DFT results

mBEEF predicts that the (010) surface of NiTi [Pnma] (8.1 Å film) (remark: doubtful: it includes the strain energy of another functional's geometry) has a surface energy σ of 2.30 J/m2.
DFT (r2SCAN) predicts that arsenic on the phosphorus site (As_P) in ZrAgPO5 [C2/c] (1 of 4 replaced) has a substitution energy of 3.91 eV.
rev-vdW-DF2 predicts that Cd substituting for Ga in La3Ni4Ga2 [C2/m] (1 in 6) (remark: doubtful: it includes the strain energy of another functional's geometry) has a substitution energy of 1.01 eV.
DFT (PBEsol) gives InPd2Pt [P4/mmm] a single-crystal elastic constant C33 of 233.6 GPa, a single-crystal elastic constant C44 of 88.97 GPa and a VRH Poisson's ratio of 0.362.
DFT (r2SCAN) predicts that P substituting for S (next to 1 Hf and 2 Sn) in a sheet of HfSnS4 (12.5% P) has a cell spin magnetic moment of 1 μB and a largest local spin magnetic moment μ_spin of 0.507 μB.
HSE03 gives the (110) surface of La2AsTe [P4/mmm] (6.3 Å film) a computed E_g of 0.00 eV.
DFT (PBEsol) gives magnesium on the vanadium site (Mg_V) in V2CS [P63/mmc] (1 of 16 replaced) a substitution energy of 1.29 eV.
DFT (r2SCAN) predicts that ZnCd4Te5(100) surface [I-4] (thickness t = 10.1 Å) has an ionisation energy of 5.34 eV.
DFT (PBEsol) gives Au5Pd3Nb [Imm2] a D(E) averaged from about 0.4 eV below to about 0.4 eV above E_F of 0.657 states/eV per atom and an energy of mixing ΔE_mix (reference states: NbPd8 and NbAu8, both in space group I4/mmm) of -60.40 meV atom⁻¹.
hybrid DFT (HSE06) gives IrNaS2 [R-3m] a computed largest gap near E_F of 2.149 eV and a computed occupied-unoccupied gap of 2.149 eV.
r²SCAN+SOC gives a neutral Au-on-Sn antisite (next to 4 Au and 8 Pd) in Pd7Au6Sn3 [P4/mmm] (32-atom cell, from the pure elements) (remark: doubtful: it includes the strain energy of another functional's geometry) an E_form of 0.60 eV.
DFT (PBEsol) gives Al5Rh2Hf(100) surface [I4/mmm] (thickness t = 10.1 Å) a workfunction of 4.60 eV.